According to PBEsol + Landauer transport, Co at the symmetric Σ7 (21$\bar{3}$0)[0001] tilt GB in hexagonal close-packed Ru (substituting for Ru, 1.64 solute atoms per nm²) (remark: the same calculation in r2SCAN missed its lab check on pure metals' clean boundaries; what a magnetic solute adds depends strongly on the functional; the functionals differ on the solute's moment; may not be converged) has a spin-up specific resistance of 1.13 fΩ m² and a spin-down resistance-area product of 1.16 fΩ m². According to LDA + Landauer transport, Co at the symmetric Σ11 (113)[1$\bar{1}$0] tilt GB in face-centered cubic Cu (substituting for Cu, 3.14 solute atoms per nm²) (remark: the same calculation in r2SCAN missed its lab check on pure metals' clean boundaries; the solute hardly binds there; the solute's site lies off the boundary plane; the functionals differ widely on the added resistance; what a magnetic solute adds depends strongly on the functional; may not be converged) has a spin-up specific resistance of 0.234 fΩ m² and a spin-down resistance-area product of 1.26 fΩ m². According to LDA + Landauer transport, the B20 CoSi(001) / about 10 Å of melt-quenched TaN / B20 CoSi(001) junction (the lowest in energy of 3 small samples, listed from the bottom up, close-packed rows parallel) (remark: the same calculation in r2SCAN missed its lab check on sharp joins of pure metals; a learned potential made the glass; sensitive to the cell, as the crystal has few channels; its magnetic state is unsure) has a spin-up specific resistance of 109 fΩ m² and a spin-down resistance-area product of 108 fΩ m². According to LDA + Landauer transport, Ni at the Σ5 [001] symmetric tilt grain boundary with (210) boundary plane in fcc Rh (substituting for Rh, 3.1 solute atoms per nm²) (remark: the same calculation in r2SCAN missed its lab check on pure metals' clean boundaries; what a magnetic solute adds depends strongly on the functional; the functionals differ on the solute's moment; may not be converged; its magnetic state is unsure) has a spin-up specific resistance of 0.829 fΩ m² and a spin-down resistance-area product of 0.829 fΩ m². At the PBEsol + Landauer transport level, Co substituting for Ru at the Σ5 (310)[001] symmetric tilt grain boundary in CsCl-type RuAl (1.18 solute atoms per nm²) (remark: the same calculation in r2SCAN missed its lab check on pure metals' clean boundaries; what a magnetic solute adds depends strongly on the functional; may not be converged) shows a spin-up specific resistance of 4.11 fΩ m² and a spin-down resistance-area product of 4.18 fΩ m². According to LDA + Landauer transport, the Σ3 (112)[1-10] symmetric tilt grain boundary (coherent twin) in bcc V (remark: the same calculation in r2SCAN missed its lab check; its magnetic state is unsure; may not be converged) has a spin-up specific resistance of 0.563 fΩ m² and a spin-down resistance-area product of 0.562 fΩ m². According to LDA + Landauer transport, Mn at the Σ5 [001] symmetric tilt grain boundary with (210) boundary plane in fcc Ir (substituting for Ir, 1.21 solute atoms per nm²) (remark: the same calculation in r2SCAN missed its lab check on pure metals' clean boundaries; what a magnetic solute adds depends strongly on the functional; may not be converged) has a spin-up specific resistance of 0.947 fΩ m² and a spin-down resistance-area product of 0.977 fΩ m². At the LDA + Landauer transport level, the Si-terminated fluorite CoSi2(111) / B20 CoSi(001) junction (listed from the bottom up, matched at 5:3 surface cells, strained by up to 2.5%, each crystal's close-packed rows turned from the last one's by 7°) (remark: the same calculation in r2SCAN missed its lab check on sharp joins of pure metals; an idealized interface; sensitive to the cell, as the crystal has few channels; its magnetic state is unsure) shows a spin-up specific resistance of 44.5 fΩ m² and a spin-down resistance-area product of 44.5 fΩ m². At the LDA + Landauer transport level, the θ-CuAl$_2$ (101)[010] symmetric tilt grain boundary with Co replacing Al (1.08 solute atoms per nm²) (remark: the same calculation in r2SCAN missed its lab check on pure metals' clean boundaries; a lower structure of the clean boundary exists; what a magnetic solute adds depends strongly on the functional; the functionals differ on the solute's moment; may not be converged; its magnetic state is unsure) shows a spin-up specific resistance of 1.34 fΩ m² and a spin-down resistance-area product of 1.34 fΩ m². At the r²SCAN + Landauer transport level, the Mn-decorated Σ9 (114)[1$\bar{1}$0] symmetric tilt grain boundary in bcc Mo (substituting for Mo, 1.19 solute atoms per nm²) (remark: this method missed its lab check on pure metals' clean boundaries; what a magnetic solute adds depends strongly on the functional; the functionals differ on the solute's moment; may not be converged) shows a spin-up specific resistance of 1.85 fΩ m² and a spin-down resistance-area product of 1.72 fΩ m². According to r²SCAN + Landauer transport, the bcc W(110) metal-to-metal contact with an interfacial layer of melt-quenched Ti$_2$ON, ca. 10 Å thick (the lowest in energy of 3 small samples, listed from the bottom up, close-packed rows parallel) (remark: this method missed its lab check on sharp joins of pure metals; a learned potential made the glass; the film has reacted with the leads) has a spin-up specific resistance of 12.3 fΩ m² and a spin-down resistance-area product of 13.0 fΩ m². According to LDA + Landauer transport, the hcp Ti(0001) / Al-terminated θ-CuAl2(110) junction (listed from the bottom up, matched at 3:1 surface cells, strained by up to 3%, close-packed rows parallel) (remark: the same calculation in r2SCAN missed its lab check on sharp joins of pure metals; an idealized interface; may not be converged; its magnetic state is unsure) has a spin-up specific resistance of 12.7 fΩ m² and a spin-down resistance-area product of 12.7 fΩ m². At the LDA + Landauer transport level, Mn_Al substitution at the Σ3 (112)[1$\bar{1}$0] STGB in CsCl-type NiAl (2.49 solute atoms per nm²) (remark: the same calculation in r2SCAN missed its lab check on pure metals' clean boundaries; the functionals differ widely on the added resistance; what a magnetic solute adds depends strongly on the functional; may not be converged) shows a spin-up specific resistance of 0.636 fΩ m² and a spin-down resistance-area product of 1.10 fΩ m². At the r²SCAN + Landauer transport level, the (31$\bar{4}$2) twin boundary of HCP Ti (remark: this method missed its lab check; may depend on the cell's size) shows a spin-up specific resistance of 5.83 fΩ m² and a spin-down resistance-area product of 6.55 fΩ m². According to r²SCAN + Landauer transport, Co substituting for Si at the (011) twin boundary in C54 TiSi2 (0.88 solute atoms per nm², with a the shortest axis and c the longest) (remark: this method missed its lab check on pure metals' clean boundaries; what a magnetic solute adds depends strongly on the functional; the functionals differ on the solute's moment; may not be converged) has a spin-up specific resistance of 2.21 fΩ m² and a spin-down resistance-area product of 2.09 fΩ m².